Formula & Case & Method & Remark & Energy difference from the polar Pca2_1 phase, E − E(Pca2_1) [meV per formula unit] \\
\hline
antipolar ZrO$_{2}$ (orthorhombic, Pbca, No. 61) with site occupancies of 6.25% La (cation) and 3.12% H (anion) & stress-free, one quasi-random Zr30La2O62H2 cell & r2SCAN+rVV10 & not checked against measurements & -7.4 \\